Simulation summary

| Formula | Space group | Case | Method | Remark | Result |
|---|---|---|---|---|---|
| amorphous oxide with a metal composition of In:Ga:Zn = 3:2:1 | - | O atom (bonded to 1 In, 2 Ga and 1 Zn at 1.99 to 2.09 Å), defect-free, melt-quenched sample 8 | r2SCAN with semicore states | such values missed their lab check; a learned potential made the glass | C_Q(¹⁷O) -2.19 MHz |
| amorphous oxide with a metal composition of In:Ga:Zn = 1:2:1 | - | O atom (bonded to 2 In and 2 Ga; 3.77 Å from the defect) at interstitial H (charge -1; as a hydroxyl; nearest metals Zn at 2.3 Å, Zn at 2.4 Å, Zn at 2.6 Å, Ga at 2.8 Å and Ga at 3.5 Å) | r2SCAN | not checked against measurements; a learned potential made the glass; metals trap two of the electrons, and in HSE06 such forms are almost never as stable as charge +1; includes a lasting rearrangement of the glass; without the cell's charged background, about 0.2 eV higher per unit of positive charge; with the core hole its sign may differ | initial-state O 1s core-level shift (CLS) from the mean O binding energy in the defect-free film 0.20 eV; O 1s binding energy shift without final-state effects, relative to the same atom in the absence of the defect -0.03 eV |
| bare (100) face of TiN | - | surface Ti atom (bonded to 5 N, and to 2 C of the adsorbate; 0.3 Å above the adsorbate-free surface's top heavy atom) beside intact adsorbed RuCpEt(CO)2, adsorbate coverage of 0.86 per nm² | RPBE ΔSCF on r2SCAN+rVV10 geometries | its lab check passed, but had no case like this; its calibration, in a metal, may not carry over | Ti 2p3/2 binding energy (referenced to the Fermi level, calibrated to one measured line) 454.89 eV |
| 4H-silicon carbide | P63mc, hexagonal | Fe substitutional on C (Fe_C), 4H stacking, cubic-like k site of C, charge +1, 1 unpaired electron, Fe relaxed away from the site like an interstitial beside a vacancy, free-carrier–phonon scattering omitted, defect density 1×10²⁰ cm⁻³, averaged over crystal directions | HSE06 (partly with r2SCAN force constants) + T-matrix and Boltzmann transport | the same calculation in r2SCAN missed its lab check on dopants that give free carriers; the defect's scattering is probably a little low; leaves out scattering by the defect's spin or reorientation; may not be converged in the phonon mesh; from a small supercell, whose images affect the defect strongly | drop in κ_lat at T = 300 K 67 %; defect-induced thermal resistivity at 300 K 4.3 m K/kW |
| bilayer of GaSe-type Ga2SSe (S-Ga-Ga-Se from the bottom) on GaSe-type Ga2SSe (Se-Ga-Ga-S from the bottom) midway between AbbA BaaB and AbbA CbbC stacking | - | site letters run upward through the stack, cations lowercase and anions uppercase | rev-vdW-DF2 | not checked against measurements; sensitive to the choice of valence shells | E − E(AbbA BaaB) 13.13 meV per unit cell; d_int (distance between the layers' facing atomic planes) 3.218 angstrom |
| reaction of SiCl2(CH3)2 with HCl to form SiCl3CH3 and CH4 in the gas phase | - | - | ωB97M-V//ωB97X-D3(BJ) | - | Δ_rH(298 K) -84.9 kJ/mol; ΔG_r at 1 bar and 100 °C -81.1 kJ/mol; ΔG_r at 1 bar and 200 °C -79.9 kJ/mol; ΔG_r at 1 bar and 300 °C -78.4 kJ/mol; ΔG_r at 1 bar and 400 °C -76.8 kJ/mol |
| atomic H adsorbed on Ir(111) precovered with 6.2 CN per nm² | - | 1.61 nm² cell | optB88-vdW//rev-vdW-DF2 | the same calculation in rev-vdW-DF2 missed its lab check on clean surfaces; the search may have missed a lower arrangement of the layer; the clean surface's cell may differ in width | ΔE_ads relative to the clean surface (positive = weaker adsorption) 0.19 eV |
| α-quartz silica | P3221, trigonal | C–Ge complex (C_Si–Ge_Si), net magnetization 0 μB (q = 0), 1 μB (q = -1) | DD-r2SCAN | one charge is never the lowest (negative U); such values missed their lab check | vertical photoionization energy for electron emission from charge state -1 4.84 eV; photon energy of vertical emission on hole capture at charge -1, if radiative 5.74 eV |
| V_Al near the SiO2/Al0.25Ga0.75N interface on the polar faces of Al0.25Ga0.75N | - | 3.9 Å into the Al0.25Ga0.75N from interface 2, the N face, (000-1), of Al0.25Ga0.75N against SiO2, at a site bonded to 4 N, Fermi level at the VBM of Al0.25Ga0.75N, against fcc Al | HISS | one site in one model; a hybrid's energy for a metal is a doubtful reference; not checked against measurements | formation energy, charge state 0 9.75 eV; formation energy, charge state -1 11.88 eV |
| molybdenum phosphide | P-6m2, hexagonal | N diffusing interstitially, 1 bar N2 atmosphere, fastest transport direction, lying in the (001) plane, ideal dilute solution assumed, compound formation excluded | r2SCAN+rVV10 + harmonic transition-state theory on rescaled r2SCAN geometries and vibrations | not checked against measurements | common logarithm of the permeability coefficient in atoms per metre per second at 100 °C -45.4; common logarithm of the permeability coefficient in atoms per metre per second at 400 °C -17.1; common logarithm of the permeability coefficient in atoms per metre per second at 800 °C -4.0 |
| in-plane Pt diffusion at the Cu(111)/TiN(111) coincidence interface (N-terminated TiN) | - | 4:3 coincidence cell, rotation angle 30°, TiN strained by -2.4% and -2.4% | PBEsol | the same calculation in r2SCAN missed its lab check; an idealized interface | Pt_Cu–V_Cu pair migration barrier along [-101] 1.66 eV; Pt_Cu–V_Cu pair migration barrier along [1-21] 1.66 eV |
| Cu on the Co site at the coincidence interface between B20 CoSi(001) and O-terminated α-quartz SiO2(0001) | - | one solute per 1.54 nm² of interface, lattice-matched at 8:7 surface cells with a 0° twist, mismatch strain of 2.9% and 1.8% taken up by SiO2 | RPBE | not checked against measurements; an idealized interface, with no sites tried inside the SiO2; the partner has distorted; the host has moments that may be an artifact; the interface was relaxed in a higher electronic state | energy of the solute at its most stable segregation site minus that on a substitutional site in bulk CoSi -1.47 eV |